## freestanding HfO₂ membrane with (101) faces and 6 cation layers, derived from the tetragonal P42/nmc polymorph, indexed on a 3.6 × 3.6 × 5.2 Å cell, bare, doped with 1 Si for Hf per 45 Å² cell, dopants in the second cation layer
r2SCAN on r2SCAN+rVV10 geometries results
remark: the same calculation in r2SCAN+rVV10 missed its lab check
Si segregation energy relative to the slab centre (negative if favourable): -0.159 eV per Si